Calculated properties

## Rb2LiPaTe4 (space group P2/m)
r2SCAN+rVV10 shifted to the HSE06 gap results
theoretical absorption edge offset above Eg: 0.14 eV
photon energy hν at the 10 per micron onset of direct absorption: 2.02 eV
direct absorption coefficient at 589 nm: 9.5 per μm
maximum theoretical PV efficiency for a 0.5-micrometer-thick absorber (direct absorption only): 25.7 %

## SnScAuS₃ (space group Cmcm)
r2SCAN shifted to the HSE06 gap results
theoretical absorption edge offset above Eg: 0.72 eV
photon energy hν at the 10 per micron onset of direct absorption: 1.98 eV
direct absorption coefficient at 589 nm: 26 per μm
maximum theoretical PV efficiency for a 0.5-micrometer-thick absorber (direct absorption only): 13.8 %